Crystal & Space group & Method & Magnetization M [μB per atom] \\
\hline
O$_8$SeTe$_3$ & P2$_1$ & HSE06+D3 & 0.00 \\